Simulation summary

crystal	symmetry	system	functional	remark	electron affinity [eV]
MgGa2V3O8 (1 0 0) surface	C2/m	terminated by Ga over MgVO4, from the bulk band edges	r2SCAN meta-GGA	-	3.85
BaZnOS (0 1 0) surface	Cmcm	terminated by S over Ba, from the bulk band edges	HSE06 hybrid DFT	-	2.82
CdZnTeSe	Cc	(20-1) surface, ending in CdSe over ZnTe, from the bulk band edges	HSE06 hybrid DFT	-	4.11
TlFe2S2 (0 4 1) surface	Cmcm	terminated by S over 2 Fe, from the bulk band edges	r2SCAN meta-GGA	-	3.91
SrRhTeO6	P-31c	(0001) surface, ending in half a plane of Sr over 3 O, from the bulk band edges	r2SCAN meta-GGA	-	3.19
C8H12Cu2O8P2 (0 0 1) surface	P21/c	terminated by H (out of H2P) over H (out of HO), HO, a half layer of C, O (out of HO), HP (out of H2P) and CH, from the bulk band edges	HSE06 hybrid DFT	-	4.19
huntite-type NdFe3(BO3)4 (11-23) surface	-	terminated by 2 O over B, a half layer of Fe, O, a half layer of O, Fe, a half layer of B, O, a half layer of O and O, from the bulk band edges	r²SCAN+U	4f levels left out	4.44
ordered Mg0.75Zn0.25O (3 1 0) surface	Pm-3m	terminated by MgZnO2 over Mg2O2, from the bulk band edges	r2SCAN meta-GGA	-	1.75
Pr2Be2GeO7 (2 0 1) surface	P-421m	terminated by a half layer of O over a half layer of O and O, from the bulk band edges	r2SCAN meta-GGA	4f levels left out	1.29
YBiO4 (0 1 0) surface	P2/c	terminated by 2 O over Y, from the bulk band edges	HSE06 hybrid DFT	-	6.51
C16H16I2O14Zn2	C2	(10-1) surface, ending in O (out of HO) over O (out of HO), 2 H, C (out of COI), OI (out of COI), H (out of HO), H (out of HO) and CH, from the bulk band edges	r²SCAN+rVV10	-	3.48
Ba3Si6O12N2	P-3	(0001) surface, ending in half a plane of Ba over Ba and 3 O, from the bulk band edges	HSE06 hybrid DFT	-	-1.16
NaCl-type MgSe (2 1 0) surface	-	terminated by a half layer of MgSe over MgSe, from the bulk band edges	r2SCAN meta-GGA	-	3.01
SrMg2N2 (0001) surface	P-3m1	terminated by Mg over N, from the bulk band edges	HSE06 hybrid DFT	-	0.72
LiCa2InGe2 (1 0 0) surface	Pnma	terminated by Li (out of LiCa) over Ca (out of LiCa) and CaIn, from the bulk band edges	HSE06 hybrid DFT	-	2.09
Y2O2(SO4)	C2/c	(2 0 -1) surface plane, terminated by 2 O over O, from the bulk band edges	r2SCAN meta-GGA	-	1.22
Tl4SrMn3F12 (3 1 0) surface	Im-3m	terminated by 2 F (out of 3 F) over Tl2Mn2F2, from the bulk band edges	r²SCAN+U	-	2.37
BaMg2P2 (10-11) surface	P-3m1	terminated by Mg over P, from the bulk band edges	r²SCAN+rVV10	-	2.32
ordered MgTe0.75S0.25 (1 0 0) surface	Pmn21	terminated by Mg over 2 Te, from the bulk band edges	r²SCAN+rVV10	-	3.22
cubic spinel ZnAl2S4 (1 0 0) surface	-	terminated by a half layer of Zn over 2 S, from the bulk band edges	r2SCAN meta-GGA	-	3.66
K2PdCl4	P4/mmm	(111) surface, ending in Cl over K2PdCl2, from the bulk band edges	r²SCAN+rVV10	-	4.65
SrYScTe4	P2/m	(001) surface, ending in half a plane of Sr over 2 Te, from the bulk band edges	HSE06 hybrid DFT	-	1.73
AgMgNiF6 (0 0 1) surface	C2/c	terminated by Ag over 3 F, from the bulk band edges	r²SCAN+U	-	5.89
SrSi2B2O8 (1 0 1) surface	Pnma	terminated by a half layer of O over Sr, from the bulk band edges	r2SCAN meta-GGA	-	0.70